Simulation summary

crystal; space group; method; compression modulus [GPa]
Ba4Te3; R-3m; r2SCAN+rVV10; 23
Na2Ho2SnGe3Te8; Pm; r2SCAN+rVV10; 29
Na3InO3; Pnma; r²SCAN; 45
barium metatantalate (BaTa2O6); P4/mmm; r²SCAN; 213
Zr2N; P42/mnm; r²SCAN; 184
BeZn2P6; Pna21; r²SCAN; 80
LuY9Co8Al6; Pm; r²SCAN; 71
Na2DyReO6; P21/c; r²SCAN; 99
VNi12CuZn2; I4/mmm; r²SCAN; 206
Li7Pt2Ag9Sn6; P3m1; r²SCAN; 77
V2Ru3Te; I4/mmm; r²SCAN; 54
MgFeSi2N4; Pc; r²SCAN; 197
Ac4Ti3O12; R-3; r²SCAN; 155
Ba8Cu4(NO4)(AsO4)7; Pm; r2SCAN+U; 60
ReAu11Bi6Sb12Te6; P-3; r²SCAN; 74
Pb3Ti2O7; Pmm2; r2SCAN+rVV10; 67